{"compound": "ZnO", "space_group": "F-43m", "system": "+0.75% biaxial strain in the (001) plane", "method": "Tersoff (force field)", "E_strain [meV/atom]": 0.611, "mean biaxial stress (tension positive) [GPa]": 1.040}
{"compound": "CaC2-I", "space_group": "I4/mmm", "system": "uniaxial strain ε = -1.5% along [110]", "method": "PET-OMat-S (machine-learned potential)", "E_strain [meV/atom]": 1.008, "uniaxial stress (+ tensile, − compressive) [GPa]": -1.398}
{"compound": "Pt2Si", "space_group": "I4/mmm", "system": "-0.5% biaxial strain in the (001) plane", "method": "MACE-MPA-0 (machine-learned potential)", "remark": "doubtful", "E_strain [meV/atom]": 0.464, "mean biaxial stress (tension positive) [GPa]": -0.938}
{"compound": "Al2BAs3", "space_group": "I-4m2", "system": "(110) in-plane biaxial strain of -0.5%", "method": "PBEsol", "E_strain [meV/atom]": 0.478, "mean biaxial stress (tension positive) [GPa]": -0.722}
{"compound": "Ir", "system": "+3% biaxial (001) strain at constant perpendicular cell length", "method": "GFN1-xTB (tight binding)", "E_strain [meV/atom]": 41.10, "mean biaxial stress (tension positive) [GPa]": 12.33}
{"compound": "GaBP2", "space_group": "R3m", "system": "(0001) in-plane biaxial strain of +3%", "method": "PET-MAD-S 1.6+D3(BJ) (machine-learned potential)", "E_strain [meV/atom]": 20.12, "mean biaxial stress (tension positive) [GPa]": 6.614}
{"compound": "hexagonal LiO", "space_group": "P63/mmc", "system": "(11-20) in-plane biaxial strain of -3%", "method": "AM05", "E_strain [meV/atom]": 8.520, "mean biaxial stress (tension positive) [GPa]": -5.720}
{"compound": "tetragonal PbTiO3", "space_group": "P4mm", "system": "(001) in-plane biaxial strain of +2.4%", "method": "optB88-vdW", "E_strain [meV/atom]": 8.844, "mean biaxial stress (tension positive) [GPa]": 5.010}
{"compound": "ZnAl2O4 spinel", "space_group": "Fd-3m", "system": "+0.8% uniaxial strain along [001]", "method": "rigid-ion Morse (force field)", "E_strain [meV/atom]": 0.257, "uniaxial stress (+ tensile, − compressive) [GPa]": 1.114}
{"compound": "hcp Mg", "system": "+3% biaxial (0001) strain at constant perpendicular cell length", "method": "MEAM (force field)", "E_strain [meV/atom]": 10.44, "mean biaxial stress (tension positive) [GPa]": 2.217}
{"compound": "ordered Ga0.25Al0.75N", "space_group": "I-42m", "system": "(100) in-plane biaxial strain of -3%", "method": "SevenNet-0+D3(BJ) (machine-learned potential)", "E_strain [meV/atom]": 15.14, "mean biaxial stress (tension positive) [GPa]": -7.877}
{"compound": "zinc-blende BP", "space_group": "F-43m", "system": "-0.5% uniaxial strain along [111]", "method": "GFN1-xTB (tight binding)", "E_strain [meV/atom]": 0.332, "uniaxial stress (+ tensile, − compressive) [GPa]": -1.800}
{"compound": "Janus SnSSe", "space_group": "P3m1", "system": "+3% biaxial (0001) strain at constant perpendicular cell length", "method": "PBEsol+D3(BJ)", "E_strain [meV/atom]": 18.66, "mean biaxial stress (tension positive) [GPa]": 4.224}
{"compound": "rock salt SrTe", "space_group": "Fm-3m", "system": "uniaxial strain ε = -3% along [001]", "method": "PW91", "E_strain [meV/atom]": 9.105, "uniaxial stress (+ tensile, − compressive) [GPa]": -2.662}
{"compound": "ZnSe", "system": "uniaxial strain ε = -0.8% along [001]", "method": "r2SCAN", "E_strain [meV/atom]": 0.240, "uniaxial stress (+ tensile, − compressive) [GPa]": -0.422}
{"compound": "SnGeSSe", "space_group": "R3m", "system": "(0001) in-plane biaxial strain of +3%", "method": "optB88-vdW", "E_strain [meV/atom]": 10.74, "mean biaxial stress (tension positive) [GPa]": 2.333}
{"compound": "ordered AlP0.5As0.5", "space_group": "P-4m2", "system": "(001) in-plane biaxial strain of +1%", "method": "GFN1-xTB (tight binding)", "E_strain [meV/atom]": 1.222, "mean biaxial stress (tension positive) [GPa]": 0.897}
{"compound": "fluorite-type PtAl2", "space_group": "Fm-3m", "system": "+4.5% biaxial (110) strain at constant perpendicular cell length", "method": "PBEsol", "remark": "doubtful", "E_strain [meV/atom]": 59.13}
{"compound": "zinc blende AlP", "space_group": "F-43m", "system": "shear strain of +3.6% between the [110] and [001] directions", "method": "PBEsol+D3(BJ)", "E_strain [meV/atom]": 4.875, "τ [GPa]": 2.171}
{"compound": "graphite (C)", "space_group": "P63/mmc", "system": "+0.5% biaxial strain in the (0001) plane", "method": "LDA", "E_strain [meV/atom]": 1.673, "mean biaxial stress (tension positive) [GPa]": 6.343}
{"compound": "CaF2-type CoSi2", "system": "uniaxial strain ε = -1% along [110]", "method": "PET-MAD-S 1.6 (machine-learned potential)", "E_strain [meV/atom]": 0.598, "uniaxial stress (+ tensile, − compressive) [GPa]": -1.532}
{"compound": "antifluorite Li2S", "space_group": "Fm-3m", "system": "shear strain of +3% between the [110] and [001] directions", "method": "PBE", "E_strain [meV/atom]": 1.455, "τ [GPa]": 1.003}
{"compound": "cuprite (Cu2O)", "system": "uniaxial strain ε = +1.5% along [001]", "method": "r2SCAN", "E_strain [meV/atom]": 0.740, "uniaxial stress (+ tensile, − compressive) [GPa]": 0.526}
{"compound": "half-Heusler HfPtGe", "system": "uniaxial [001] strain of +2.4%, laterally clamped", "method": "PET-MAD-S 1.6+D3(BJ) (machine-learned potential)", "E_strain [meV/atom]": 6.943, "uniaxial stress (+ tensile, − compressive) [GPa]": 4.705}